Calculated properties

PBE0-D3(BJ)/SMD//B3LYP-D4 predicts that the aqueous cleavage of the Si-C bond of Si(OH)<sub>3</sub>-CH<sub>2</sub>F (a cluster model of a low-k film, as made or after a plasma) by HF (3 added explicit waters, c(etchant) = 1 mol/L, associative path instead of the lowest path located) (remark: this method missed its lab check) has an overall free-energy barrier ΔG‡ (25 °C, largest climb from the reactants or any earlier minimum) of 153.5 kJ mol⁻¹.
optB88-vdW//rev-vdW-DF2 gives SiH3CH3 adsorbed on Si-terminated C54-TiSi2(111) precovered with 8.8 Si per nm² (1.36 nm² cell) (remark: the same calculation in rev-vdW-DF2 missed its lab check on clean surfaces; it binds differently on the clean surface) an adsorption energy difference from the bare surface (positive if weaker) of 0.05 eV.